- MnFe3Al (P2_1/c, monoclinic): r²SCAN formation energy from the elements -0.1 eV/atom
- KCu4Se3 (P4/mmm, tetragonal): r²SCAN formation energy from the elements -0.4 eV/atom